Formula  Space group  System  Method  Result
tetragonal CsPb₂Cl₅ (213)  -  -  r²SCAN+rVV10  surface energy 0.3 J/m2
Tm₂TiO₅  Pnma, No. 62  -  r²SCAN  formation energy -3.8 eV/atom
Cd₄GeS₆ (201)  Cc, No. 9  -  r²SCAN  surface energy 0.4 J/m2
Tl₂SnSe₄  P2₁/c, No. 14  -  r²SCAN  volume 34 Å³/atom
Be₂Si₂As₃P  C2, No. 5  -  HSE  magnetic moment 0.0 μB/atom
Ba₂RuO₃ (001)  Immm, No. 71  -  r²SCAN  adsorption energy of whole H2 in r2SCAN -0.14 eV
Zr3Ge  P42/n  interstitial C  r²SCAN  binding energy of one added C atom 0.69 eV; volume that one added C atom takes up 4.3 Å³; change of the cell's net moment with one C atom added 0.36 μB
MnFeSi₂  P2₁, No. 4  -  r²SCAN  volume 11 Å³/atom